First-principles data

According to LAK, Cs2AuSb (Cmcm) has a conduction-band effective mass of 0.63 m_0.

According to HSE06+D3(BJ), Te₄Sb₃AsBr₄ (Cm) has a conduction-band effective mass of 0.37 m_0.

According to PBEsol, Cs2Sn2Te5S (P1) has a conduction-band effective mass of 0.55 m_0.

At the AM05 level, Li2MgGeTe4 (I-4) (remark: doubtful) shows a conduction-band effective mass of 0.67 m_0.